CuCsTe (space group #51) was studied in HSEsol, where its calculated least direct gap equals 2.02 eV, its calculated band gap with spin-orbit coupling equals 1.98 eV, its density equals 4.83 g/cm³ and its energy above competing phases equals 72 meV/atom. Within r²SCAN, the (1 0 0) N3H12KSn4F12 surface (space group #1) is found to have a surface energy of 0.23 J/m2. the (0001) Ti3MnCu2Se8 surface (space group #166) was studied in r²SCAN, where its adsorption energy of whole NH3 in r2SCAN equals -1.25 eV. Na5In2Ga3O10 (space group C2/m) was studied in r²SCAN, where its bulk modulus equals 122 GPa. Within r²SCAN, InCu2La (space group #225) is found to have a magnetic moment of 0.00 μB/atom. Al2BaAs2 (space group #14) was studied in r²SCAN, where its formation energy equals -0.86 eV/atom. Al2Sc6O (space group #225) was studied in r²SCAN, where its volume equals 19.1 Å³/atom. Within r²SCAN+U, Fe15LuGdSi15O48 (space group #1) (remark: the magnetic order is undecided) is found to have a magnetic moment of 0.36 μB/atom. Within r²SCAN, Ni4LaCaSi4 (space group #65) is found to have a magnetic moment of 0.00 μB/atom. CsRbHf4Zr4N10 (space group P-3m1) was studied in r²SCAN, where its magnetic moment equals 0.00 μB/atom. Within derived from a search for surface states (r²SCAN+rVV10), chalcopyrite AlCuTe2 (remark: may differ on a face or cut of like energy) is found to have a share of the crystal's semilocal gap that the face keeps of 62 %. Sn4Hf5 (space group #193) was studied in r²SCAN, where its shear modulus equals 69 GPa and its Young's modulus equals 174 GPa. Within an optimally tuned hybrid (PBE-based), delafossite AgRhO2 (space group R-3m) is found to have a tuned share of exact exchange at short range of 14.6 % and a spread of the Wannier function that it's tuned on of 1.02 Å². Within r²SCAN, Ca4H8N2 (space group #26) is found to have an electronic permittivity by r2SCAN of 3.60. Within r²SCAN, the (0 1 0) Co16Si7BP8 surface (space group #1) (no spin) is found to have a surface energy of 2.16 J/m2. Ru3TaC (space group #221) was studied in PBEsol, where its magnetic moment equals 0.00 μB/atom. Within r²SCAN, CsHf2N3 (space group P-3m1) is found to have a density of 9.64 g/cm³, an energy above competing phases of 4 meV/atom and a cohesive energy of 6.10 eV/atom. TiZnN2 (space group #33) was studied in r²SCAN, where its bulk modulus equals 171 GPa. TlAuS2 (space group P4/mbm) was studied in HSE06, where its magnetic moment equals 0.00 μB/atom. Within r²SCAN, a neutral oxygen vacancy (V_O) in TiHfCa2O6 (space group #146) (O-rich) is found to have a formation energy of 6.58 eV. Zr3AlSi2Se3 (space group #25) was studied in r²SCAN, where its volume equals 18.9 Å³/atom. Zn3Cu16Zr5 (space group #215) was studied in r²SCAN, where its magnetic moment equals 0.14 μB/atom. Bi25RhMg24Li2Na26 (space group #75) was studied in r²SCAN+rVV10, where its formation energy equals -0.48 eV/atom. Within r²SCAN, Y12O12C4N8TeSe (space group #11) is found to have a magnetic moment of 0.00 μB/atom.